First-principles data

formula  method  shortest interfacial contact distance [Å]  interface dipole potential step ΔV [eV]
Pnma Ba3GeO(010) on I-42d SiO2(001)  r2SCAN+rVV10  1.59  -2.60
SrGd2O4 (001) with a Cu (110) overlayer  r2SCAN+rVV10  1.97  1.67
Pm-3m VTc(110) on Fd-3m ZnGa2O4(110)  r2SCAN+rVV10  1.89  -0.40
Ba3MgNb2O9 (11-20) with a LuRh2 (110) overlayer  r2SCAN+rVV10  2.14  0.88
I4/mmm Mn2Au(001) on R-3m SrNiF6(11-20)  r2SCAN+rVV10  1.82  -3.77
Ba2MgWO6 (111) with a monoclinic MoO2 (100) overlayer  r2SCAN+rVV10  2.03  1.70
Bi2Se3 (0001) with a NiAs (10-10) overlayer  r2SCAN+rVV10  3.02  0.09
MnTe (0001) with a Ni2Si (101) overlayer  r2SCAN+rVV10  2.47  -0.40